Simulation summary

According to vdW-DF-C09, the (10-11) surface of Cu3Si2 (R-3m) (9.3 Å film) has a density of states within about 0.2 eV of the Fermi level of 0.315 states/eV per atom.

At the HSE12s level, the cubic Co₂GaGe(110) surface (Fm-3m, no. 225) (4.0 Å film) shows a density of states within about 0.2 eV of the Fermi level of 0.270 states/eV per atom and a spin polarisation near the Fermi level of 8.63 %.

At the PBEsol level, a (11-20) film of BaAuSn (about 12 Å thick, with Pb for the outermost Sn) shows a density of states within about 0.2 eV of the Fermi level of 0.600 states/eV per atom.

According to BEEF-vdW, the monoclinic SrY₄Se₅(100) surface (C2/m, no. 12) (11.8 Å film) has a density of states within about 0.2 eV of the Fermi level of 0.471 states/eV per atom.

According to MVS, tetragonal Ca₄Mg (P-42₁c, no. 114) has a density of states within about 0.2 eV of the Fermi level of 0.886 states/eV per atom.

At the HSE06 level, L10 TaIr shows a density of states within about 0.2 eV of the Fermi level of 0.617 states/eV per atom and a mean Fermi velocity of 7.417 10⁵ m/s.

According to PBEsol, a thin (110)-oriented layer of CaScZnGa (about 7 Å thick, with Ba for the outermost Ca) has a density of states within about 0.2 eV of the Fermi level of 0.728 states/eV per atom.

At the optB88-vdW level, the (100) surface of HfNb2N (P4/nmm) (9.7 Å film) shows a density of states within about 0.2 eV of the Fermi level of 0.885 states/eV per atom.

According to r2SCAN, the (101) surface of LaSc5Zn4 (P4/mmm) (6.5 Å film) has a density of states within about 0.2 eV of the Fermi level of 1.086 states/eV per atom.

According to r2SCAN, tetragonal Mg₅LaY₂ (I4/mmm, no. 139) has a density of states within about 0.2 eV of the Fermi level of 0.704 states/eV per atom.

According to rMS-RPBEl, a thin (001)-oriented layer of TiNiAl₂ (about 12 Å thick (on the ordered crystal's own axes), with Ag for the outermost Al) has a density of states within about 0.2 eV of the Fermi level of 0.536 states/eV per atom.

At the HSE06 level, the tetragonal RhPt₅Pd₄(110) surface (P4/mmm, no. 123) (3.9 Å film) shows a density of states within about 0.2 eV of the Fermi level of 0.941 states/eV per atom.

At the HSE12s level, the monoclinic La₈PtAu₂(110) surface (C2/m, no. 12) (15.0 Å film) shows a density of states within about 0.2 eV of the Fermi level of 1.021 states/eV per atom.

At the PBEsol level, the orthorhombic HfAs(001) surface (Cmcm, no. 63) (4.4 Å film) shows a density of states within about 0.2 eV of the Fermi level of 0.569 states/eV per atom.

At the vdW-DF-cx level, the orthorhombic Ca₂Pd₂Cu(100) surface (Fdd2, no. 43) (4.8 Å film) shows a density of states within about 0.2 eV of the Fermi level of 0.312 states/eV per atom.

According to HSE03, the (110) surface of Ta4MoCr (P4/mmm) (6.7 Å film) has a density of states within about 0.2 eV of the Fermi level of 0.886 states/eV per atom.

At the r2SCAN+rVV10 level, the (001) surface of WCr (P4/nmm) (12.0 Å film) shows a density of states within about 0.2 eV of the Fermi level of 0.985 states/eV per atom.

At the optB88-vdW level, the (001) surface of La2Rh2Zn (C2/c) (3.8 Å film) shows a density of states within about 0.2 eV of the Fermi level of 0.681 states/eV per atom.

According to vdW-DF3-opt2, the orthorhombic IrGaGe₂(110) surface (Cmcm, no. 63) (10.7 Å film) has a density of states within about 0.2 eV of the Fermi level of 0.314 states/eV per atom.

According to PBEsol, the (11-20) surface of Sc2GeN (P63/mmc) (8.0 Å film) has a density of states within about 0.2 eV of the Fermi level of 0.647 states/eV per atom.

According to PBEsol, a thin (001)-oriented layer of Hf₂Sn (about 14 Å thick, with Nb for the outermost Hf) has a density of states within about 0.2 eV of the Fermi level of 1.353 states/eV per atom.

At the PBEsol level, the tetragonal Ca₂Pd₃(100) surface (P4/mbm, no. 127) (7.0 Å film) shows a density of states within about 0.2 eV of the Fermi level of 0.406 states/eV per atom.

According to r2SCAN, the monoclinic Y₂Pd₂Cu₃(100) surface (C2/m, no. 12) (4.4 Å film) has a density of states within about 0.2 eV of the Fermi level of 0.443 states/eV per atom.

At the HSE06 level, monoclinic Pt₅Cu (C2/m, no. 12) shows a density of states within about 0.2 eV of the Fermi level of 0.738 states/eV per atom.